Compound	Symmetry	Method	Result
NbFe4Zn	F-43m, #216	r²SCAN	average Bader charge of Nb 1.01 e; average Bader charge of Fe -0.27 e; average Bader charge of Zn 0.06 e
tetragonal Zr2Cu	-	r²SCAN	average Bader charge of Cu -1.25 e
Ag6AuGe	Amm2	r²SCAN	average Bader charge of Ag 0.05 e; average Bader charge of Au -0.40 e; average Bader charge of Ge 0.10 e
YMo2Al4	I4/mmm, #139	r²SCAN	average Bader charge of Y 1.54 e; average Bader charge of Mo -0.89 e; average Bader charge of Al 0.06 e
WMo2S6	P3m1, #156	r2SCAN+rVV10	average Bader charge of W 1.46 e; average Bader charge of Mo 1.31 e; average Bader charge of S -0.68 e
BaSrZn2Si2	P-3m1, #164	r²SCAN	average Bader charge of Ba 1.25 e; average Bader charge of Sr 1.40 e; average Bader charge of Zn -0.18 e; average Bader charge of Si -1.14 e
CaSn3I8	R-3m	r2SCAN+rVV10	average Bader charge of Ca 1.52 e; average Bader charge of Sn 0.96 e; average Bader charge of I -0.55 e
MnCo3P4	Pm, #6	r²SCAN	average Bader charge of Mn 0.61 e; average Bader charge of Co 0.23 e; average Bader charge of P -0.32 e
TiV2AuN	P4/mmm, #123	r²SCAN	average Bader charge of Ti 1.56 e; average Bader charge of V 1.16 e; average Bader charge of Au -1.98 e; average Bader charge of N -1.91 e
YCoO3	Pnma	r2SCAN+U	average Bader charge of Y 2.25 e; average Bader charge of Co 1.50 e; average Bader charge of O -1.25 e
Zr5Zn3In	P63/mcm	r²SCAN	average Bader charge of Zr 0.88 e; average Bader charge of Zn -1.25 e; average Bader charge of In -0.65 e
Tl2PuSe3	C2/m, #12	r2SCAN+rVV10	average Bader charge of Tl 0.54 e; average Bader charge of Pu 1.80 e; average Bader charge of Se -0.96 e
erbium gallium garnet (Er3Ga5O12)	-	r²SCAN	average Bader charge of Er 2.24 e; average Bader charge of Ga 1.95 e; average Bader charge of O -1.37 e
Bi2CuScS5	Cmc21, #36	r²SCAN	average Bader charge of Bi 1.33 e; average Bader charge of Cu 0.51 e; average Bader charge of Sc 1.85 e; average Bader charge of S -1.00 e
MnFeNi4	C2/m, #12	r²SCAN	average Bader charge of Mn 0.61 e; average Bader charge of Fe 0.40 e; average Bader charge of Ni -0.25 e
Ti3Co2In	P4/mmm, #123	r²SCAN	average Bader charge of Ti 1.17 e; average Bader charge of Co -1.35 e; average Bader charge of In -0.81 e